- In2GaP2As (P-3m1), (11-20) surface, 9.5 Å film: HSE06 computed electronic band gap 0.00 eV
- Zn2CdO3(110) (I4/mmm), slab thickness = 9.0 Å: PBEsol computed electronic band gap 0.29 eV
- Zr8NO2, (10-10)-oriented film, around 12 Å in thickness, indices relative to the ordered structure's axes, outermost O exchanged for C: HSEsol computed electronic band gap 0.00 eV
- Ga2Zn2Mn3(100) (C2/m), slab thickness = 9.0 Å: HSE06 computed electronic band gap 0.00 eV
- GaInPd2Ca, (100)-oriented film, around 9 Å in thickness, indices relative to the ordered structure's axes, outermost Ga exchanged for Sn: rev-vdW-DF2 computed electronic band gap 0.00 eV
- Nb4Pt (C2/m), (100) surface, 6.6 Å film: PBEsol computed electronic band gap 0.00 eV
- MnTi2Se3S3 (Cm): TASK computed electronic band gap 0.00 eV
- Sn3Pd2PtY3(10-10) (P-62m), slab thickness = 19.3 Å: HSEsol computed electronic band gap 0.00 eV